First-principles data

When Cr2AlC (R3m) is calculated with DFT (r2SCAN), the resistivity–mean free path product along the worst axis is 125 ×10⁻¹⁶ Ω m².

When MnGe (C2/m) is calculated with DFT (r2SCAN), the resistivity–mean free path product along the worst axis is 55.3 ×10⁻¹⁶ Ω m².

We ran DFT (r2SCAN) on CaPt2ZnSi2 (P-3m1) and found that its resistivity–mean free path product along the worst axis is 84.7 ×10⁻¹⁶ Ω m².

We ran DFT (r2SCAN) on Sc3RuAl3Ge2 (P-62m) and found that its resistivity–mean free path product along the worst axis is 61.1 ×10⁻¹⁶ Ω m².

When ZrPd6In5 (Immm) is calculated with DFT (r2SCAN), the resistivity–mean free path product along the worst axis is 32.7 ×10⁻¹⁶ Ω m².

We ran DFT (r2SCAN) on BaSrIn2 (P4/mmm) and found that its resistivity–mean free path product along the worst axis is 42.7 ×10⁻¹⁶ Ω m².

We ran DFT (r2SCAN) on Nb4BTe5 (C2/m) and found that its resistivity–mean free path product along the worst axis is 167 ×10⁻¹⁶ Ω m².

We ran DFT (r2SCAN) on Y6NiIn2 (P-62m) and found that its resistivity–mean free path product along the worst axis is 59.9 ×10⁻¹⁶ Ω m² and its transport spin polarization Pt is 9 %.

We ran DFT (r2SCAN) on Y4PuSe5 (Immm) and found that its resistivity–mean free path product along the worst axis is 22.8 ×10⁻¹⁶ Ω m².

We ran DFT (r2SCAN) on Sr2NiIrZn6 (R-3m) and found that its resistivity–mean free path product along the worst axis is 28.2 ×10⁻¹⁶ Ω m².

We ran DFT (r2SCAN) on Ni5GeP2 (Immm) and found that its resistivity–mean free path product along the worst axis is 13.0 ×10⁻¹⁶ Ω m².

When HgZnF5 (C2/c) is calculated with DFT (r2SCAN), the resistivity–mean free path product along the worst axis is 83.0 ×10⁻¹⁶ Ω m².

When Zr4Au3In (P4/mmm) is calculated with DFT (r2SCAN), the resistivity–mean free path product along the worst axis is 14.9 ×10⁻¹⁶ Ω m².

We ran DFT (r2SCAN) on MgRuPtGa (Pmmm) and found that its resistivity–mean free path product along the worst axis is 20.8 ×10⁻¹⁶ Ω m².

We ran r²SCAN+rVV10 on Ca2RhIn (Cm) and found that its resistivity–mean free path product along the worst axis is 32.1 ×10⁻¹⁶ Ω m².

We ran DFT (r2SCAN) on ScPd2Au (Pmmn) and found that its resistivity–mean free path product along the worst axis is 18.4 ×10⁻¹⁶ Ω m².

When BaNiPdGe2 (I-4m2) is calculated with DFT (r2SCAN), the resistivity–mean free path product along the worst axis is 32.2 ×10⁻¹⁶ Ω m².

When Ti4SnC2S (P-6m2) is calculated with DFT (r2SCAN), the resistivity–mean free path product along the worst axis is 30.6 ×10⁻¹⁶ Ω m².

When IrCu5Zn6 (Cmmm) is calculated with DFT (r2SCAN), the resistivity–mean free path product along the worst axis is 13.7 ×10⁻¹⁶ Ω m².

We ran DFT (r2SCAN) on Ti5Bi2 (C2/m) and found that its resistivity–mean free path product along the worst axis is 36.2 ×10⁻¹⁶ Ω m².

When Sc4MgAgIn2 (R-3m) is calculated with DFT (r2SCAN), the resistivity–mean free path product along the worst axis is 22.9 ×10⁻¹⁶ Ω m² and the transport spin polarization Pt is -9 %.

We ran DFT (r2SCAN) on Ag12GaAl3 (P4/mmm) and found that its resistivity–mean free path product along the worst axis is 10.1 ×10⁻¹⁶ Ω m².

We ran DFT (r2SCAN) on NbCoSi (Pnma) and found that its resistivity–mean free path product along the worst axis is 66.1 ×10⁻¹⁶ Ω m².

We ran DFT (r2SCAN) on Ni2Au2Zn3 (C2/m) and found that its resistivity–mean free path product along the worst axis is 10.1 ×10⁻¹⁶ Ω m².